Computed values

With r²SCAN+rVV10, we obtain for SiTe (#12) a volume of 31.1 Å³/atom.

Calculations on ordered Sc₀.₁₂₅In₀.₈₇₅N (#8) with r2SCAN meta-GGA yield a binding energy of a hydrogen-like donor of 8.6 meV, an orbital radius of a hydrogen-like donor of 66.0 Å and a static permittivity that screens a point charge of 12.8.

Calculations on a H interstitial in orthorhombic Ru₂Si₃ with r2SCAN meta-GGA (remark: may include the filling of a band) yield a binding energy of one added H atom of -0.92 eV.

With r2SCAN meta-GGA, we obtain for Ca₄Sn₄O₁₁ (#1) a calculated band gap of 1.68 eV.

With HSE06 hybrid DFT, we obtain for YSeF (P21/m) a calculated band gap of 3.03 eV.

Calculations on OsAl₂ (#181) (no spin) with r2SCAN meta-GGA yield a density of 9.76 g/cm³ and a cohesive energy of 5.71 eV/atom.

Calculations on VFeAs₂ (210) (#11) with r2SCAN meta-GGA yield a surface energy of 1.13 J/m2.

With G0W0 from r²SCAN, we obtain for Ca4Ta2O9 (P-3c1) a calculated band gap by G0W0 of 7.04 eV.